DFT results

formula & space group & theory & shear modulus of elasticity [GPa] & E [GPa] \\
\hline
ScBe3AlC3 & P21/m & DFT (r2SCAN) & 171 & 392 \\